crystal	symmetry	functional	computed largest eigenvalue gap in the neighborhood of the Fermi level [eV]	computed E_gap (HOMO-LUMO) [eV]
Ga8P2As3Sb3	Pm, #6	hybrid DFT (HSE06)	0.363	0.363